{"compound": "thermal Rh ALD on a Rh(211) surface with MeCpRh(CHD) as precursor and NH3 as co-reactant", "system": "doses: 10 Pa for 2 s then 100 Pa for 10 s, with 5 s purges, chd: 1,3-cyclohexadiene", "method": "a mean-field microkinetic model on optB88-vdW//rev-vdW-DF2 (worse than guessing on published processes)", "remark": "this model missed its lab check; every site acts as a step edge in the model; the precursor already loosens a ligand as it lands; the model has no sink for the precursor's carbon, so any that stays limits growth; unlimited, CVD-like growth from an endless supply of gas, with solid C favoured; not yet steady", "net growth per cycle (GPC) of Rh at 100 °C [atoms/nm²]": 740, "net growth per cycle (GPC) of Rh at 200 °C [atoms/nm²]": 24}